Calculated properties

Compound & Symmetry & System & Functional & Result \\
\hline
TaW₃GeSi₇ & Cm, No. 8 & substitutional Ti impurity at the W site (site 1 of 3), 16.7% Ti doping & r²SCAN & a 8.598 Å; b 3.244 Å; length of lattice vector c 12.56 Å; mean dopant–neighbour distance over the 10 closest atoms 2.634 Å; relative change in mean atomic volume 0.503 % \\
D022 VPd₃(100) slab & - & 3.8 Å thick film & WC & vacuum work function 4.72 eV \\
HfTiCSi & Pmn2₁, No. 31 & substitutional O impurity at the C site, 12.5% O doping & GGA-PBEsol & density of states within about 0.4 eV of the Fermi energy 0.463 states/eV per atom \\
1T-SnSe2 & P-3m1 & sheet, 3 layers & HSE & IP 6.43 eV \\